Simulation summary

## bixbyite In<sub>2</sub>O<sub>3</sub>, bismuth substituting for indium, In site with C2 symmetry, charge state +2
GGA-PBEsol results
on-site spring constant k<sub>min</sub> of bismuth in the most compliant direction: 24.4 eV/Å²
middle eigenvalue of the on-site force-constant matrix of Bi: 27.3 eV/Å²
on-site force constant of Bi along the stiffest direction: 30.3 eV/Å²